{"formula": "Ba2IrCu", "sg": "R3m", "xc": "PBEsol + SOC", "(1/ρ)(dρ/dT) at 300 K [% per K]": 0.34, "volume resistivity at 77 K [μΩ·cm]": 6.4, "8 nm wire resistivity at 300 K along the best of three axes [μΩ·cm]": 40, "current-weighted electron mean free path at 300 K [nm]": 23, "Drude scattering time τ at 300 K [fs]": 46, "electronic thermal conductivity from the Wiedemann–Franz law at 300 K [W/(m·K)]": 25}
{"formula": "hexagonal BiPd", "sg": "#194", "xc": "PBEsol + SOC", "(1/ρ)(dρ/dT) at 300 K [% per K]": 0.34, "volume resistivity at 77 K [μΩ·cm]": 3.1, "8 nm wire resistivity at 300 K along the best of three axes [μΩ·cm]": 27, "current-weighted electron mean free path at 300 K [nm]": 8.8, "Drude scattering time τ at 300 K [fs]": 9.3, "electronic thermal conductivity from the Wiedemann–Franz law at 300 K [W/(m·K)]": 50}
{"formula": "hexagonal strontium digallide", "sg": "#191", "xc": "DFT-r2SCAN", "(1/ρ)(dρ/dT) at 300 K [% per K]": 0.35, "volume resistivity at 77 K [μΩ·cm]": 5.0, "8 nm wire resistivity at 300 K along the best of three axes [μΩ·cm]": 39, "current-weighted electron mean free path at 300 K [nm]": 8.2, "Drude scattering time τ at 300 K [fs]": 12, "electronic thermal conductivity from the Wiedemann–Franz law at 300 K [W/(m·K)]": 27}
{"formula": "AuGa2", "sg": "Fm-3m", "xc": "DFT-r2SCAN", "(1/ρ)(dρ/dT) at 300 K [% per K]": 0.35, "volume resistivity at 77 K [μΩ·cm]": 2.1, "8 nm wire resistivity at 300 K along the best of three axes [μΩ·cm]": 21, "current-weighted electron mean free path at 300 K [nm]": 11, "Drude scattering time τ at 300 K [fs]": 7.9, "electronic thermal conductivity from the Wiedemann–Franz law at 300 K [W/(m·K)]": 71}